Computed values

crystal, symmetry, case, theory, result
Au1 Pd2 Zn1, -, "(110) surface slab, roughly 9 Å in thickness, outermost Au sites occupied by Cu", HSE06, density of states within about 0.2 eV of the Fermi level 0.187 states/eV per atom
TaRh3, -, "(111) film, about 11 Å thick", vdW-DF3-opt2, density of states within about 0.2 eV of the Fermi level 0.824 states/eV per atom
rhombohedral CuO2 (copper peroxide), R-3m, -, r2SCAN+D4, density of states within about 0.2 eV of the Fermi level 0.891 states/eV per atom; mean Fermi velocity 2.262 10⁵ m/s
zeta-V4C3, -, "(10-11) slab, 12.5 Å thick film", PBEsol, density of states within about 0.2 eV of the Fermi level 0.551 states/eV per atom
C4 Ta2 Ti1 W1, -, "(100) surface slab, roughly 9 Å in thickness, outermost Ti sites occupied by Hf", r²SCAN, density of states within about 0.2 eV of the Fermi level 0.385 states/eV per atom
tetragonal Ag9 Cu1, P4/mmm, "(101) slab, 11.3 Å thick film", HSE06, density of states within about 0.2 eV of the Fermi level 0.241 states/eV per atom
rhombohedral Au4 In2 Sb1, R-3m, "(10-11) slab, 15.6 Å thick film", PBEsol, density of states within about 0.2 eV of the Fermi level 0.400 states/eV per atom
Pd3ZnIn2, P4/mmm, "(101) surface, 12.0 Å film", r²SCAN, density of states within about 0.2 eV of the Fermi level 0.358 states/eV per atom
Ag5Cu4, P31m, -, HSE06, density of states within about 0.2 eV of the Fermi level 0.201 states/eV per atom
Ag1 Au2 Ge1 Sr1, -, "(010) surface slab, ~9 Å thick ({100} of the parent tetragonal lattice)", r²SCAN, density of states within about 0.2 eV of the Fermi level 0.405 states/eV per atom
Nb6CN2, P-31m, "(10-10) surface, 9.2 Å film", r²SCAN, density of states within about 0.2 eV of the Fermi level 0.637 states/eV per atom
cubic Ir1 Sn2, Fm-3m, -, r2SCAN+SOC, density of states within about 0.2 eV of the Fermi level 0.403 states/eV per atom; mean Fermi velocity 7.398 10⁵ m/s